{"compound": "thallium arsenic selenide (Tl3AsSe3)", "space_group": "R3m", "method": "GLLB-SC", "remark": "doubtful", "hole effective mass m_h* harmonically averaged over directions [mₑ]": 0.487}
{"compound": "alpha-Si3N4", "space_group": "P31c", "method": "GFN1-xTB (tight binding)", "hole effective mass m_h* harmonically averaged over directions [mₑ]": 2.411}
{"compound": "Y2TaNbO8", "space_group": "C2", "method": "LDA", "hole effective mass m_h* harmonically averaged over directions [mₑ]": 1.797}
{"compound": "Sn3HfO8", "space_group": "P2/m", "method": "PBE", "hole effective mass m_h* harmonically averaged over directions [mₑ]": 1.640}
{"compound": "rock-salt strontium telluride", "method": "r²SCAN", "hole effective mass m_h* harmonically averaged over directions [mₑ]": 0.383}
{"compound": "TiSiC2", "space_group": "P63mc", "method": "GLLB-SC", "hole effective mass m_h* harmonically averaged over directions [mₑ]": 0.939}
{"compound": "HgP4", "space_group": "P21/c", "method": "LDA", "hole effective mass m_h* harmonically averaged over directions [mₑ]": 0.210, "G_VRH [GPa]": 22.95, "Young's modulus (Voigt–Reuss–Hill average) [GPa]": 60.38, "ν_H": 0.316, "polycrystalline longitudinal sound velocity [km s⁻¹]": 4.003}
{"compound": "molybdenum ditelluride (MoTe2)", "system": "2D slab, in-plane strain: -1%, biaxial", "method": "LDA", "hole effective mass m_h* harmonically averaged over directions [mₑ]": 0.707, "strain energy [meV/atom]": 2.649, "mean in-plane stress (σ_xx + σ_yy)/2 (negative in compression) [N/m]": -1.219}
{"compound": "Cu3K3As2", "space_group": "R-3m", "system": "+1.5% biaxial strain parallel to (0001)", "method": "PBE", "hole effective mass m_h* harmonically averaged over directions [mₑ]": 0.851, "strain energy [meV/atom]": 1.151, "average in-plane stress (tensile positive) [GPa]": 0.534}
{"compound": "SnGeSeTe", "space_group": "R3m", "system": "+0.5% biaxial strain parallel to (11-20)", "method": "LDA", "remark": "doubtful", "hole effective mass m_h* harmonically averaged over directions [mₑ]": 0.175}
{"compound": "GaSrLi3Te4", "space_group": "P-43m", "method": "BLYP", "hole effective mass m_h* harmonically averaged over directions [mₑ]": 0.914}
{"compound": "GeSi2N4", "space_group": "Pm", "system": "-2.4% (100) biaxial strain, out-of-plane dimension fixed", "method": "PBE+D3(BJ)", "remark": "doubtful", "hole effective mass m_h* harmonically averaged over directions [mₑ]": 1.614}
{"compound": "GeSi3", "space_group": "Cm", "method": "PBEsol", "hole effective mass m_h* harmonically averaged over directions [mₑ]": 0.174}
{"compound": "CsSb2Se4", "space_group": "P-1", "system": "+3% biaxial strain parallel to (001)", "method": "r²SCAN", "hole effective mass m_h* harmonically averaged over directions [mₑ]": 0.707}
{"compound": "rhombohedral germanium telluride", "observed": "hole mass 0.3 m_e (2e+20 carriers per cm³, density-of-states)", "method": "LDA", "hole effective mass m_h* harmonically averaged over directions [mₑ]": 0.148}
{"compound": "Cd2SeSO6", "space_group": "Pm", "method": "PBEsol", "hole effective mass m_h* harmonically averaged over directions [mₑ]": 1.253}
{"compound": "paraelectric LiNbO3", "space_group": "R-3c", "system": "at 4.5 GPa", "method": "LDA", "remark": "doubtful", "hole effective mass m_h* harmonically averaged over directions [mₑ]": 1.671}
{"compound": "lead zirconate (PbZrO3)", "space_group": "Amm2", "system": "-1.6% biaxial strain parallel to (010)", "method": "LDA", "hole effective mass m_h* harmonically averaged over directions [mₑ]": 0.506, "strain energy [meV/atom]": 5.314, "average in-plane stress (tensile positive) [GPa]": -3.837}
{"compound": "titanium orthosilicate (TiSiO4)", "space_group": "P2/c", "system": "16 GPa", "method": "MS2", "remark": "doubtful", "hole effective mass m_h* harmonically averaged over directions [mₑ]": 1.548}
{"compound": "ZnPbS2", "space_group": "P-6m2", "method": "rev-vdW-DF2", "hole effective mass m_h* harmonically averaged over directions [mₑ]": 1.363}
{"compound": "PbSnCs2Cl3Br3", "space_group": "Pm", "method": "LDA", "hole effective mass m_h* harmonically averaged over directions [mₑ]": 0.160}
{"compound": "RbInS2", "space_group": "I-42d", "system": "at 4.5 GPa", "method": "LDA", "hole effective mass m_h* harmonically averaged over directions [mₑ]": 0.529}
{"compound": "GaBiCu2O4", "space_group": "P-3m1", "method": "r²SCAN", "remark": "doubtful", "hole effective mass m_h* harmonically averaged over directions [mₑ]": 1.954}
{"compound": "MnMg6O8", "space_group": "Fm-3m", "method": "PBE", "remark": "doubtful", "hole effective mass m_h* harmonically averaged over directions [mₑ]": 6.125, "maximum spin magnetic moment on a single atom [Bohr magnetons]": 2.507}
{"compound": "Zr2CaBaO6", "space_group": "Cmmm", "method": "r²SCAN+rVV10", "hole effective mass m_h* harmonically averaged over directions [mₑ]": 1.246}
{"compound": "Hf2SrBaO6", "space_group": "Pmm2", "system": "3 GPa", "method": "PBE", "remark": "doubtful", "hole effective mass m_h* harmonically averaged over directions [mₑ]": 1.221}
{"compound": "tantalum pentoxide (Ta2O5)", "space_group": "Cmmm", "system": "+0.8% biaxial strain parallel to (001)", "method": "SCAN", "hole effective mass m_h* harmonically averaged over directions [mₑ]": 2.148}
{"compound": "Zr2SrBaO6", "space_group": "P4/mmm", "system": "+2% biaxial strain parallel to (001)", "method": "r²SCAN", "remark": "doubtful", "hole effective mass m_h* harmonically averaged over directions [mₑ]": 1.324}
{"compound": "chalcopyrite ZnGeP2", "space_group": "I-42d", "observed": "hole mass 0.5 m_e (260 to 430 K, transport)", "method": "r²SCAN+rVV10", "hole effective mass m_h* harmonically averaged over directions [mₑ]": 0.208}
{"compound": "NbTaO5", "space_group": "Pmn21", "method": "LDA", "hole effective mass m_h* harmonically averaged over directions [mₑ]": 2.234}
{"compound": "GaB5As6", "space_group": "Pmm2", "method": "PBEsol", "remark": "doubtful: the gap is so narrow that the bands may be inverted", "hole effective mass m_h* harmonically averaged over directions [mₑ]": 0.274}
{"compound": "Pb3As2O8", "space_group": "C2", "method": "r²SCAN", "remark": "doubtful", "hole effective mass m_h* harmonically averaged over directions [mₑ]": 2.122}